First-principles data

crystal & space group & case & functional & remark & result \\
\hline
Au₂SeSO₈ & P-4 & - & LAK & doubtful: the average over energy may be far from the value at the Fermi level itself, and can even change the other way & near-Fermi-level density of states (DOS, window half-width ≈ 0.4 eV) 0.440 states/eV per atom \\
tetragonal HfPt$_2$Ni & #123 & Fe on the Hf site, 1 in every 8 substituted & SOGGA & - & near-Fermi-level density of states (DOS, window half-width ≈ 0.4 eV) 0.432 states/eV per atom; DOS spin polarization near E$_F$ -29.17 %; M$_{tot}$ per cell 4.824 μ_B; largest local spin magnetic moment μ$_{spin}$ 3.372 μ_B \\
cubic ordered Zr$_3$In$_{0.5}$Al$_{0.5}$ & #200 & - & HSE & - & near-Fermi-level density of states (DOS, window half-width ≈ 0.4 eV) 0.897 states/eV per atom \\
tetragonal MgY$_2$Rh & #123 & - & r²SCAN+rVV10+SOC & - & near-Fermi-level density of states (DOS, window half-width ≈ 0.4 eV) 0.700 states/eV per atom \\
PdSe2 & Pa-3 & Na substituting for Pd, 1 in 8 & r²SCAN & - & near-Fermi-level density of states (DOS, window half-width ≈ 0.4 eV) 0.521 states/eV per atom \\
triclinic TiMo$_3$Se$_5$Te$_3$ & #1 & neutral Se interstitial, 24-atom supercell & r²SCAN & - & near-Fermi-level density of states (DOS, window half-width ≈ 0.4 eV) 0.348 states/eV per atom \\
Zr6AuBi2 & P31m & neutral Au-on-Zr antisite (11-fold site), 27-atom cell & r²SCAN+SOC & - & near-Fermi-level density of states (DOS, window half-width ≈ 0.4 eV) 0.734 states/eV per atom \\
tetragonal NbVFe$_2$ & #123 & - & GGA-PBEsol & doubtful: it relaxed to a cell whose proportions differ from the given one's by over 8% & near-Fermi-level density of states (DOS, window half-width ≈ 0.4 eV) 0.940 states/eV per atom; DOS spin polarization near E$_F$ -5.82 %; largest local spin magnetic moment μ$_{spin}$ 0.232 μ_B \\
YGa3Al2 & P-3m1 & neutral Ga vacancy (10-fold site), 36-atom cell & r²SCAN+D3(BJ)-ATM & doubtful & near-Fermi-level density of states (DOS, window half-width ≈ 0.4 eV) 0.357 states/eV per atom \\
trigonal Sr$_6$RhPt & #163 & neutral Pt interstitial, 32-atom supercell & rev-vdW-DF2 & - & near-Fermi-level density of states (DOS, window half-width ≈ 0.4 eV) 0.592 states/eV per atom \\
orthorhombic Sr$_2$MgGa$_3$Al$_4$ & #21 & Si on the Ga site (5-fold site), 1 in every 9 substituted & r²SCAN & - & near-Fermi-level density of states (DOS, window half-width ≈ 0.4 eV) 0.250 states/eV per atom \\
rhombohedral Pu$_2$Zn$_3$Pd & #166 & - & r²SCAN & not the ground state & near-Fermi-level density of states (DOS, window half-width ≈ 0.4 eV) 1.226 states/eV per atom; DOS spin polarization near E$_F$ 53.18 %; largest local spin magnetic moment μ$_{spin}$ 5.361 μ_B \\
CoNi2CuAl4 & R-3m & neutral Al-on-Ni antisite, 32-atom cell & r²SCAN-L & - & near-Fermi-level density of states (DOS, window half-width ≈ 0.4 eV) 0.386 states/eV per atom \\
AuCuSn2 & R-3 & Co substituting for Cu (next to 1 Au, 1 Cu and 6 Sn), 1 in 6 & GGA-PBEsol & - & near-Fermi-level density of states (DOS, window half-width ≈ 0.4 eV) 0.383 states/eV per atom \\
Mg14NiSn & Amm2 & neutral Mg vacancy (site 1 of 7), 32-atom cell & TPSS & - & near-Fermi-level density of states (DOS, window half-width ≈ 0.4 eV) 0.406 states/eV per atom \\
tetragonal Sc$_2$GaSn$_3$ & #141 & - & GGA-PBEsol & - & near-Fermi-level density of states (DOS, window half-width ≈ 0.4 eV) 0.484 states/eV per atom \\
rhombohedral Zr$_3$V$_2$C$_5$ & #166 & - & HSE12s & - & near-Fermi-level density of states (DOS, window half-width ≈ 0.4 eV) 0.247 states/eV per atom \\
tetragonal Ag$_4$Cu & #139 & - & HSEsol & - & near-Fermi-level density of states (DOS, window half-width ≈ 0.4 eV) 0.222 states/eV per atom \\
tetragonal TiAu$_2$Ga & #123 & - & r²SCAN & - & near-Fermi-level density of states (DOS, window half-width ≈ 0.4 eV) 0.511 states/eV per atom; DOS spin polarization near E$_F$ 15.18 %; largest local spin magnetic moment μ$_{spin}$ 0.882 μ_B \\
tetragonal FeRhNi$_2$ & #123 & neutral Ni on the Fe site, 32-atom supercell & GGA-PBEsol & - & near-Fermi-level density of states (DOS, window half-width ≈ 0.4 eV) 1.130 states/eV per atom; DOS spin polarization near E$_F$ -17.46 %; M$_{tot}$ per cell 35.68 μ_B; largest local spin magnetic moment μ$_{spin}$ 2.882 μ_B \\
ZrTiV3Ir & R3m & - & r²SCAN+SOC & - & near-Fermi-level density of states (DOS, window half-width ≈ 0.4 eV) 0.726 states/eV per atom; energy of mixing ΔE$_{mix}$ (reference states: Zr$_2$V$_3$Ir and Ti$_2$V$_3$Ir, both in space group R$\bar{3}$m) 8.356 meV/atom \\
hexagonal ScPtGa & #187 & - & r²SCAN & - & near-Fermi-level density of states (DOS, window half-width ≈ 0.4 eV) 0.538 states/eV per atom \\
MnP-type platinum monosilicide & - & Re on the Pt site, 1 in every 16 substituted & r²SCAN & - & near-Fermi-level density of states (DOS, window half-width ≈ 0.4 eV) 0.231 states/eV per atom \\
Hf6PtGe2 & P31m & - & GGA-PBEsol & - & near-Fermi-level density of states (DOS, window half-width ≈ 0.4 eV) 0.836 states/eV per atom \\